Computed values

formula  case  functional  remark  threshold recoil energy [eV]  recoil threshold energy normalised by the frozen-atom removal energy
hydroxylated monoclinic HfO2(001), with 7.6 bridging OH per nm², then modified (OH replaced by F: 0.9 per nm²)  recoil ejection of F from the surface, kick along the outward normal to the F atom, which has 2 F-Hf bonds to the surface and lies 0.60 Å below the highest atom, 1.06 nm² cell at 0 K  r2SCAN molecular dynamics  not checked against measurements; the fragment may still share charge with the slab where its flight was stopped  9.03  1.23